First-principles data

Mg-Rh compound Mg<sub>7</sub>Rh in R-3m
functional: r2SCAN meta-GGA
DOS at the Fermi level: 0.37 per eV per atom

Sr(OH)<sub>2</sub>·H<sub>2</sub>O in Pmc2<sub>1</sub>
functional: r²SCAN+rVV10
mean atoms-in-molecules (AIM) charge on Sr: 1.65 e
mean atoms-in-molecules (AIM) charge on O: -1.32 e
mean atoms-in-molecules (AIM) charge on H: 0.58 e

K<sub>2</sub>Np<sub>2</sub>Se<sub>5</sub> (potassium neptunium selenide) in Cmce
functional: r²SCAN+rVV10
mean atoms-in-molecules (AIM) charge on K: 0.81 e
mean atoms-in-molecules (AIM) charge on Np: 1.87 e
mean atoms-in-molecules (AIM) charge on Se: -1.07 e

Ag<sub>3</sub>F<sub>7</sub>Te in Cmc2<sub>1</sub>
functional: r2SCAN meta-GGA
E<sub>form</sub>: -1.61 eV/atom